First-principles data

With DD-RSH-CAM, we obtain for Ga on Pb's site in rock-salt PbSe (Fm-3m) a nearest-neighbor Ga-Se distance (charge state +1) of 2.45 Å and a Δr(Ga) from the lattice site, q = +1 of 0.69 Å.